DFT results

* Zr2Ni4GaSb in P-3m1, +2% uniaxial strain along [1-100], other dimensions held: PBEsol density of electronic states g(E) within roughly 0.2 eV on either side of the Fermi level 0.564 states/eV per atom, E_strain 4.947 meV atom⁻¹, applied uniaxial stress (σ > 0 for tension) 5.152 GPa
* YNiLi in Pmma: HISS density of electronic states g(E) within roughly 0.2 eV on either side of the Fermi level 0.572 states/eV per atom